Simulation summary

Co3IrPt4Si4 in I-42m by SevenNet-l3i5 (machine-learned potential) -> volume 13.4 Å³/atom
Nb2Rh3Zn in P4/mmm, (110) face, 8.1 Å film by LDA -> density of states within about 0.2 eV of the Fermi level 0.882 states/eV per atom
PdFeCl4 in I-4, chromium atom occupying an iron lattice site, 1 in 4 by HSE06 -> substitution energy 1.61 eV
CoPtNiSi3 in R3m, neutral silicon monovacancy (next to 1 Co, 3 Ni, 3 Pt and 3 Si), 24-atom cell by r²SCAN -> density of states within about 0.4 eV of the Fermi level 0.472 states/eV per atom
SrFeCr2O8 in P-3, chlorine atom occupying an oxygen lattice site (1-fold site), 1 in 24 by r2SCAN+rVV10 (remark: doubtful: it includes the strain energy of another functional's geometry) -> substitution energy 0.80 eV
PbSe2 in Pa-3, tellurium atom occupying a selenium lattice site, 1 in 16 by r²SCAN -> substitution energy 0.22 eV
MgInBi in F-43m by PET-OMAD-S (machine-learned potential) -> formation energy -0.07 eV/atom
CsRbNbCl4Br2 in I-4m2 by vdW-DF-cx -> density of states within about 0.4 eV of the Fermi level 0.767 states/eV per atom, shear modulus (Hill average) 10.85 GPa, Young's modulus (Hill average) 27.37 GPa, energy of mixing from Rb2NbCl4Br2 and Cs2NbCl4Br2 in the I4/mmm structure 1.802 meV/atom, Poisson's ratio (Hill average) 0.262, longitudinal speed of sound in a polycrystal 2.928 km/s
Sc2CuGa2 in C2/m, (010) surface, 6.2 Å film by HSE06 -> work function 4.08 eV
Tl4InBr5 in I4/m, (110) surface, 14.6 Å film by HSE06 -> electron affinity 2.59 eV
LiYbPb in P-6m2 by GGA-PBEsol -> density of states within about 0.2 eV of the Fermi level 5.940 states/eV per atom
CsRbNbVN4 in F-43m by rSCAN (remark: doubtful: it includes the strain energy of another functional's geometry) -> energy of mixing from CsRbV2N4 and CsRbNb2N4 in the F-43m structure 5.081 meV/atom
Ta3GaC in Cmcm, hafnium atom occupying a tantalum lattice site (15-fold site), 1 in 18 by GAM -> density of states within about 0.4 eV of the Fermi level 0.382 states/eV per atom
HfNi8 in I4/mmm by GGA-PBEsol -> transverse speed of sound in a polycrystal 2.888 km/s, elastic Debye temperature 429.0 K
Y6MnAs2 in P-62m by GGA-PBEsol -> lowest optical phonon at the zone centre (negative if imaginary) 70.80 cm⁻¹
Y3Ir2In4 in P-6, neutral yttrium monovacancy, 27-atom cell by GAM -> density of states within about 0.4 eV of the Fermi level 0.645 states/eV per atom